In experiments on unstrained LiAlO2 (α, R-3m), a = 2.799, c = 14.18 Å and the density is 3.41 g/cm³. We ran DFT (PBEsol) on α-LiAlO$_{2}$ (-4.5% axial strain in the [0001] direction) and found that its a is 2.816 Å, its cell length c is 13.56 Å, its mass per unit volume is 3.526 g/cm^3, its average distance from each atom to its closest neighbor is 1.947 Å, its shortest Li nearest-neighbour distance is 2.054 Å and its distance from Li to its farthest first-shell neighbor is 2.054 Å.
When MgZnO$_{2}$ [P$\bar{4}$m2] (+2% biaxial strain parallel to (100), zero out-of-plane strain) is calculated with PBE+rVV10L, the harmonic mean of the directional hole effective masses is 0.762 mₑ, the energy relative to the unstrained structure is 7.997 meV/atom and the average in-plane stress (tensile positive) is 5.323 GPa.